DFT results

MnAl3 (100) surface [P42/mnm], 9.3 Å thick layer
functional: r²SCAN
remark: doubtful
total magnetic moment per atom: 0.4 μB per atom

Gd2Au2Sn [P4/mbm]
functional: LDA+U
total magnetic moment per atom: 2.9 μB per atom

VCrRuGa [F-43m]
functional: WC
remark: doubtful
total magnetic moment per atom: 0.5 μB per atom

CaCrO3, slab cut parallel to the (001) plane, around 8 angstroms thick, outermost oxygen swapped out for sulfur
functional: HSE
total magnetic moment per atom: 0.5 μB per atom

SrCuNiF6 (100) surface [C2], 10.8 Å thick layer
functional: r²SCAN
total magnetic moment per atom: 0.3 μB per atom

Ti4Co16CuNi3 [P-43m]
functional: GGA-PBEsol
total magnetic moment per atom: 0.8 μB per atom

Li3SbNi2O6 [C2/m]
functional: mTASK
total magnetic moment per atom: 0.3 μB per atom

LaCoSb2 [P4/nmm]
functional: r²SCAN
total magnetic moment per atom: 0.3 μB per atom